Computed values

r2SCAN+rVV10 gives the reaction HfCl4 → HfCl3* + Cl* at a full inhibitor layer of aniline (bound by aniline → C6H6N* + ½ H2; 3.9 per nm²), less one molecule per cell, on bare Cu(100) (1.01 nm² cell) a QTAIM charge of the reacting Cu atom at the transition state of 0.08 e, a QTAIM charge of the reacting Hf atom at the transition state of 2.41 e and a QTAIM charge of the reacting Cl atom at the transition state of -0.64 e.